Within DFT-HSE06, Sr on Hf's site next to Ta on Hf's site in HfZrO4 (space group Pc) (polar orthorhombic phase, Hf and Zr in alternate (001) planes, charge 0, spin 1/2, about C1 symmetry, nucleus: O with 1 O at 2.08 Å, 2 Zr at 2.20 to 2.33 Å and 2 Hf at 2.21 to 2.24 Å, 2.08 Å from the atom with the most spin) (remark: this charge is never the stable one) is found to have a principal ¹⁷O hyperfine value (smallest in size) of -15.4 MHz, a principal ¹⁷O hyperfine value (middle in size) of -15.9 MHz, a principal ¹⁷O hyperfine value (largest in size) of -193 MHz and a core-polarization part of the isotropic ¹⁷O hyperfine coupling of 50.5 MHz.

Within DFT-r2SCAN, the recoil ejection of S from the surface of GaAs(100)-(2×2), ending in As-S pairs (kick along the outward normal to the S atom, which has 2 S-Ga and 1 S-As bonds to the surface and lies 0.35 Å below the highest atom, 1.28 nm² cell at 0 K) (remark: on a coarse k-mesh that may miss the band edges) is found to have a calculated band gap of the slab (before the kick) of 1.44 eV.

The etch step HCl(g) → Cl (on 1 Zr) + H (on 1 O) (HCl splitting its H-Cl bond, starting over Zr and O) on hydroxylated monoclinic ZrO2(001), with 7.5 bridging OH per nm² (1.07 nm² cell) was studied in r2SCAN+rVV10 (remark: not checked against measurements; no saddle was found), where its activation barrier (from the start of the path) equals 0.00 eV.

Within HSE06 on r2SCAN+rVV10 geometries, zinc blende GaN co-doped with 4.17% Li and 8.33% Hf on the cation sites (stress-free, one quasi-random Ga42Hf4Li2N48 cell) (remark: not checked against measurements) is found to have an energy relative to the wurtzite phase of 55.7 meV per formula unit.